Calculated properties

At the GGA-PBEsol level, AuHg₂BSe₂S₂ in Pmn2₁ shows a formation energy of -0.14 eV per atom.
At the r2SCAN+rVV10 level, ScZnAlO₄ in R3m (remark: doubtful: it includes the strain energy of another functional's geometry) shows a formation energy of -3.07 eV per atom.
At the mBEEF level, CaCuGe in P-6m2 (remark: doubtful: it relaxed to a cell whose proportions differ from the given one's by over 8%) shows a formation energy of -0.47 eV per atom.
According to LDA, NbRuNiCu in Pmmm has a formation energy of -0.18 eV per atom.
According to SCAN, CuGaSe₂ in R3̄m (remark: doubtful: it includes the strain energy of another functional's geometry) has a formation energy of -0.24 eV per atom. In the lab, CuGaSe2 (I-42d) shows a formation enthalpy of -316.6 kJ/mol, or -0.8203 eV/atom.
According to HSE, Cu₅SnSb in P4/mmm (remark: doubtful: it relaxed to a cell whose proportions differ from the given one's by over 8%) has a formation energy of 0.03 eV per atom.
According to r2SCAN+SOC, TaNbAu₃ in Cmcm (remark: doubtful: it includes the strain energy of another functional's geometry) has a formation energy of -0.14 eV per atom.
According to HSE, Sc₂Ti₄O₁₁ in C2/m has a formation energy of -3.28 eV per atom.
According to LDA, Hf₂ZrNbN₄ in Pmmm (remark: doubtful: it includes the strain energy of another functional's geometry) has a formation energy of -1.98 eV per atom.
At the r²SCAN level, Pb₂SnCdSe₄ in Pm shows a formation energy of -0.53 eV per atom.
At the GGA-PBEsol level, Y₄RuCo in I422 shows a formation energy of -0.18 eV per atom.
At the OFR2 level, W₂SiC in Imm2 shows a formation energy of 0.23 eV per atom.
At the GGA-PBEsol level, CaPtAsN in P4/nmm shows a formation energy of -0.59 eV per atom.
At the PET-OMAD-S (machine-learned potential) level, In₅Ga₂As₇ in I4̄m2 shows a formation energy of -0.22 eV per atom.
At the SCAN+rVV10 level, ZnCuTeF in P4/nmm shows a formation energy of -0.81 eV per atom.
At the MACE-MPA-0 (machine-learned potential) level, ordered Ge₁.₅Si₁.₅C in R3m shows a formation energy of 0.40 eV per atom.
At the GGA-PBEsol level, Ag3ScCl6 in R-3 shows a formation energy of -1.12 eV per atom.
According to GGA-PBEsol, YIn2GaN4 in P3m1 has a formation energy of -0.45 eV per atom.
At the GGA-PBEsol level, RuCu₃Ni₂ in P3m1 shows a formation energy of 0.16 eV per atom.
According to SCAN, LaSH in P6̄m2 has a formation energy of -1.83 eV per atom.
According to SCAN+rVV10, Pb5CdS6 in C2/m (remark: doubtful: it includes the strain energy of another functional's geometry) has a formation energy of -0.63 eV per atom.
According to r2SCAN+D3(BJ), SrAg₂GaAl in Imm2 has a formation energy of -0.29 eV per atom.
According to r2SCAN+D3(BJ)-ATM, Sr₂SnO₄ in Cmce has a formation energy of -2.70 eV per atom.
At the HSE level, Sr₂Au in Fm3̄m shows a formation energy of -0.44 eV per atom.